Simulation summary

With DD-RSH-CAM, we obtain for interstitial Cl (Cl_i) in ordered In0.25Al0.75P (P-43m) (alloy with ordered site occupancies) (remark: a lower state may be missing; a further charge may be stable; this method missed its lab check) a q_min (lowest stable charge state) of -1 e.

Calculations on a Cu-on-Zr substitution (Cu_Zr) in ordered Hf0.5Zr0.5O2 (Cmmm) with DD-RSH-CAM (remark: a further charge may be stable; this method missed its lab check) yield a q_min (lowest stable charge state) of -3 e.

With HSE06, we obtain for interstitial W (W_i) in ordered In0.25Al0.75As (P-43m) (alloy with ordered site occupancies) (remark: a lower state may be missing; this method missed its lab check) a q_min (lowest stable charge state) of 0.00 e.

With DD-RSH-CAM, we obtain for a Cu-on-La substitution (Cu_La) in hexagonal lanthana (remark: a lower state may be missing; a further charge may be stable; this method missed its lab check) a q_min (lowest stable charge state) of -4 e.

Calculations on interstitial Au in monoclinic As2Se3 (P21/c) with r2SCAN+rVV10 with HSE06 band edges (remark: a lower state may be missing) yield a q_min (lowest stable charge state) of -1 e.

With r2SCAN with HSE06 band edges, we obtain for a Re-on-Ta substitution (Re_Ta) in ferroelectric lithium tantalate (remark: a charge may not be stable; a further charge may be stable) a q_min (lowest stable charge state) of -4 e.

With DD-RSH-CAM, we obtain for Pd on Hf's site in 1T-HfS2 (P-3m1) (remark: a further charge may be stable; a lower state may be missing) a q_min (lowest stable charge state) of -2 e.

Calculations on a Re-on-Al substitution (Re_Al) in luzonite Ga0.75Al0.25As (P-43m) (alloy with ordered site occupancies) with HSE06 (remark: a charge may not be stable) yield a q_min (lowest stable charge state) of -1 e.

Calculations on an As-on-Mo substitution (As_Mo) in 3R-molybdenum disulphide with HSE06 (remark: this method missed its lab check) yield a q_min (lowest stable charge state) of -1 e.

Calculations on an As-on-Al substitution (As_Al) in ordered Ga0.75Al0.25P (P-43m) (alloy with ordered site occupancies) with DD-RSH-CAM (remark: a charge may not be stable) yield a q_min (lowest stable charge state) of -1 e.